Simulation summary

| formula | space group | system | method | remark | result |
|---|---|---|---|---|---|
| monoclinic Mg3GaAlN4 | Cc, no. 9 | neutral V_{Mg} (site 1 of 3), 36-atom cell, from the pure elements | r2SCAN meta-GGA | doubtful: the cell isn't fully relaxed | formation energy 4.13 eV |
| tetragonal SrRh2Ga2 | I4/mmm, no. 139 | (1 0 0) surface, 4.3 Å film | SOGGA | doubtful: it includes the strain energy of another functional's geometry | surface energy per unit area 1.49 J/m^2 |
| tetragonal Ti2ZnAl | P4/mmm, no. 123 | neutral V_{Al}, 32-atom cell | r2SCAN meta-GGA | - | mean outward relaxation of the nearest neighbours around the defect -0.007 angstrom; largest displacement magnitude among host-lattice atoms 0.059 angstrom |
| orthorhombic ordered Mg0.2Cd0.4Hg0.4S | Imm2, no. 44 | neutral V_{Hg} (site 2 of 2), 30-atom cell | GGA-PBEsol | doubtful | total spin moment m_s of the cell 0.114 Bohr magnetons; maximum spin magnetic moment on a single atom 0.020 Bohr magnetons |
| SnGe3Si | Imm2 | neutral Si-on-Ge antisite (site 3 of 6), 30-atom cell, from the pure elements | MACE-MPA-0 (machine-learned potential) | - | formation energy 0.11 eV |
| PdAuSn4 | P4/mmm | - | SOGGA11 | - | density of states within about 0.4 eV of the Fermi energy 0.450 states/eV per atom |
| Ga2S2Te | I41md | V substituting for Ga, 1 in 12 | r2SCAN meta-GGA | - | total spin moment m_s of the cell 2 Bohr magnetons; maximum spin magnetic moment on a single atom 1.806 Bohr magnetons |
| Ge2O3 | R-3 | sheet, 2 layers | DFT-LDA | - | E_vac − E_CBM 2.73 eV |